Computed values

compound  symmetry  functional  result
Cr2Si2O7  C2/m  r2SCAN+U shifted to the HSE06 gap  onset of direct absorption at 1 per μm 4.75 eV; theoretical onset above band gap 0.10 eV; onset of direct absorption at 10 per μm 4.92 eV; direct absorption at 589 nm 0.00 per μm; efficiency of an ideal solar cell 0.5 μm thick by direct absorption 0.0 %
cubic Al1 Ni5 Se8  F4̄3m  r2SCAN meta-GGA  site moments (Al) 0.04 μB
SrMn2(PO4)2  P-1  r2SCAN+U shifted to the HSE06 gap  onset of direct absorption at 1 per μm 6.00 eV; theoretical onset above band gap 1.01 eV; onset of direct absorption at 10 per μm 7.18 eV; direct absorption at 589 nm 0.00 per μm; efficiency of an ideal solar cell 0.5 μm thick by direct absorption 0.0 %
monoclinic As1 La2 N1  P2/c  r2SCAN+rVV10 shifted to the HSE06 gap  theoretical onset above band gap 0.05 eV; onset of direct absorption at 10 per μm 1.63 eV; direct absorption at 589 nm 21 per μm; efficiency of an ideal solar cell 0.5 μm thick by direct absorption 22.9 %
rhombohedral B1 S4 Se3 Y8  R3̄m  r2SCAN meta-GGA  volume 22.2 Å³/atom
rhombohedral silver aluminate  R3m  r2SCAN meta-GGA  field gradient Vzz (Ag) -11.0 ×10²¹ V/m²; field gradient's asymmetry (Ag) 0.00; field gradient Vzz (Al) 0.99 ×10²¹ V/m²; field gradient's asymmetry (Al) 0.00; quadrupole coupling size (Al) 3.52 MHz; highest NQR line (Al) 1.06 MHz
monoclinic Au7 Ga1 Zn3  C2/m  r2SCAN meta-GGA  interband ε2 (0.5 eV) 95; interband ε2 (0.75 eV) 72; interband ε2 (1 eV) 46; interband ε2 (1.25 eV) 37; interband ε2 (1.5 eV) 28; interband ε2 (2 eV) 15
LiAgSnBr4  Imma  r2SCAN+rVV10  volume 28.7 Å³/atom